DFT results

Boltzmann equation in r2SCAN predicts that Bi2NiZr6 [P-62m] (temperature: 300) (remark: without scattering by electrons; metallic, and in good metals electrons carry most of the heat; the lattice part leaves out scattering by electrons, so may be too high) has an average lattice thermal conductivity at room temperature from the Boltzmann transport equation with r2SCAN of 5.80 W m⁻¹ K⁻¹, a r2SCAN BTE phonon thermal conductivity κ_ph in the direction of poorest heat conduction at room temperature of 5.22 W m⁻¹ K⁻¹ and a κ_ph anisotropy ratio (max/min, 300 K, r2SCAN-BTE) of 1.33.

Boltzmann equation in r2SCAN predicts that Hf6NiAl2 [P-62m] (temperature: 300) (remark: without scattering by electrons; metallic, and in good metals electrons carry most of the heat; the lattice part leaves out scattering by electrons, so may be too high) has an average lattice thermal conductivity at room temperature from the Boltzmann transport equation with r2SCAN of 3.23 W m⁻¹ K⁻¹, a r2SCAN BTE phonon thermal conductivity κ_ph in the direction of poorest heat conduction at room temperature of 3.23 W m⁻¹ K⁻¹ and a κ_ph anisotropy ratio (max/min, 300 K, r2SCAN-BTE) of 1.01.

Boltzmann equation in r2SCAN gives Cd2Mg2Se3Te [C2] (temperature: 300) an average lattice thermal conductivity at room temperature from the Boltzmann transport equation with r2SCAN of 5.00 W m⁻¹ K⁻¹, a r2SCAN BTE phonon thermal conductivity κ_ph in the direction of poorest heat conduction at room temperature of 4.77 W m⁻¹ K⁻¹, a κ_ph anisotropy ratio (max/min, 300 K, r2SCAN-BTE) of 1.09, a mean fractional phonon linewidth at room temperature from r²SCAN Boltzmann transport calculations of 1.20 % and a coherence fraction κ_C/(κ_P + κ_C) at room temperature from r2SCAN BTE calculations of 1.00 %.

Boltzmann equation in r2SCAN gives As4Hf3Ni4 [Pm] (temperature: 300) (remark: without scattering by electrons; metallic, and in good metals electrons carry most of the heat; the lattice part leaves out scattering by electrons, so may be too high) an average lattice thermal conductivity at room temperature from the Boltzmann transport equation with r2SCAN of 4.55 W m⁻¹ K⁻¹, a r2SCAN BTE phonon thermal conductivity κ_ph in the direction of poorest heat conduction at room temperature of 3.60 W m⁻¹ K⁻¹ and a κ_ph anisotropy ratio (max/min, 300 K, r2SCAN-BTE) of 1.52.

Boltzmann equation in r2SCAN gives TbTiSi [P4/nmm] (temperature: 300) (remark: without scattering by electrons or spins; metallic, and in good metals electrons carry most of the heat; the lattice part leaves out scattering by electrons, so may be too high) an average lattice thermal conductivity at room temperature from the Boltzmann transport equation with r2SCAN of 14.00 W m⁻¹ K⁻¹, a r2SCAN BTE phonon thermal conductivity κ_ph in the direction of poorest heat conduction at room temperature of 11.59 W m⁻¹ K⁻¹ and a κ_ph anisotropy ratio (max/min, 300 K, r2SCAN-BTE) of 1.31.

Boltzmann equation in r2SCAN predicts that CaGeSr [Pnma] (temperature: 300) has an average lattice thermal conductivity at room temperature from the Boltzmann transport equation with r2SCAN of 1.83 W m⁻¹ K⁻¹, a r2SCAN BTE phonon thermal conductivity κ_ph in the direction of poorest heat conduction at room temperature of 1.71 W m⁻¹ K⁻¹, a κ_ph anisotropy ratio (max/min, 300 K, r2SCAN-BTE) of 1.11, a mean fractional phonon linewidth at room temperature from r²SCAN Boltzmann transport calculations of 1.53 % and a coherence fraction κ_C/(κ_P + κ_C) at room temperature from r2SCAN BTE calculations of 7.61 %.